Computed values

DFT (PBE) predicts that GaAlSc2SiO8 (space group Cm) (remark: doubtful: it includes the strain energy of another functional's geometry) has an alloy formation enthalpy from the C2/m parent compounds Sc2Ga2SiO8 and Sc2Al2SiO8 of 3.297 meV per atom.